formula; system; functional; remark; Br 3d5/2 binding energy shift relative to Br bonded to Ti in gas-phase TiBr4 (work function of the adsorbate-free surface added) [eV]
(2×2)-O_hcp/Ru(0001) at θ_O = 0.25; "Br atom (in Br3Ti; bonded to Ti, and to Ru of the surface) of reacted TiBr4 (split into Br3Ti (on O and Ru) and Br (on Ru)), at a coverage of 0.99/nm²"; PBEsol ΔSCF on r²SCAN+rVV10 geometries; "not checked against measurements; other products may be lower"; -1.70